DFT results

Q: What does HSE (25% exact exchange in Si, 33% in Ge) defect energies with mass action give for gallium-doped germanium grown at 600 °C with a dopant concentration of 10^20.18 cm⁻³ (remark: an upper limit)?
A: The log₁₀(compensating charge density/cm⁻³) is 12.

Q: What does VASP (PBEsol with hybrid band edges) give for WSe2:Nb ([Nb] = 10^17.4 cm⁻³, growth temperature 650 °C, anion share 0.3) (remark: an upper limit)?
A: The log₁₀(compensating charge density/cm⁻³) is 12.

Q: What does HSE (33% exact exchange) defect energies in mass action give for GaSb:Zn ([Zn] = 10^18.16 cm⁻³, growth temperature 400 °C, anion share 0.62) (remark: an upper limit)?
A: The log₁₀(compensating charge density/cm⁻³) is 12.

Q: What does VASP (PBEsol) give for MoS2:Nb ([Nb] = 10^20.7 cm⁻³, growth temperature 800 °C, anion share 0.7) (remark: an upper limit)?
A: The log₁₀(compensating charge density/cm⁻³) is 12.

Q: What does our DFT code (r2SCAN) give for WS2:Ta ([Ta] = 10^17 cm⁻³, growth temperature 900 °C, anion share 0) (remark: an upper limit)?
A: The log₁₀(compensating charge density/cm⁻³) is 12.

Task: estimate the VASP (PBEsol) result for GaAs–30% GaP solid solution with 10^16.6 cm⁻³ Be doping, grown at 720 °C (anion share 0.4) (remark: an upper limit).
Answer: log₁₀(compensating charge density/cm⁻³) 12

Task: estimate the HSE (25% exact exchange in Si, 33% in Ge) defect energies with mass action result for 850 °C-grown Ge_(1−x)Si_x:Ga (x = 50%, Ga concentration 10^19.5 cm⁻³) (remark: an upper limit).
Answer: log₁₀(compensating charge density/cm⁻³) 12

Q: What does HSE (33% exact exchange) defect energies in mass action give for GaAs:Zn ([Zn] = 10^17.2 cm⁻³, growth temperature 550 °C, anion share 0.3) (remark: an upper limit)?
A: The log₁₀(compensating charge density/cm⁻³) is 12.

Q: What does our DFT code (r2SCAN) give for gallium-doped silicon grown at 700 °C with a dopant concentration of 10^20 cm⁻³ (remark: an upper limit)?
A: The log₁₀(compensating charge density/cm⁻³) is 12.

Q: What does our DFT code (r2SCAN) give for GaP:Be ([Be] = 10^17 cm⁻³, growth temperature 900 °C, anion share 0.6) (remark: an upper limit)?
A: The log₁₀(compensating charge density/cm⁻³) is 12.

Task: estimate the HSE (25% exact exchange, 33% in cubic BN) defect energies in mass action result for BP, doped with 10^17.3 cm⁻³ Be, grown at 850 °C with anion share 0.6 (remark: an upper limit).
Answer: log₁₀(compensating charge density/cm⁻³) 12

Task: estimate the DFT code (r2SCAN) result for 4H-SiC with aluminum and germanium doping concentrations of 10^18.3 and 10^19 cm^-3, respectively, grown at 1350 °C, an anion share of 1 and a hydrogen pressure of 10^−1 bar (remark: hydrogen from H2 or its compound with the anion, whichever gives it the lower chemical potential; an upper limit).
Answer: log₁₀(compensating charge density/cm⁻³) 12